IGZO (InGaZnO<sub>4</sub>) (P2/m), pair made of substitutional N on the O site and substitutional N on the O site (NO–NO), an ordered alloy / r2SCAN meta-GGA / lowest energy found at a separation of 4.22 Å relative to the nearest-neighbor pair (charge state -2) 0.11 eV / lowest energy found at a separation of 4.41 Å relative to the nearest-neighbor pair (charge state -2) 0.06 eV
tetragonal LaOF (P4/nmm), La vacancy, in the growth that favours it most / r²SCAN with HSE06 band edges / defect formation energy with E<sub>F</sub> halfway between the VBM and CBM 0.87 eV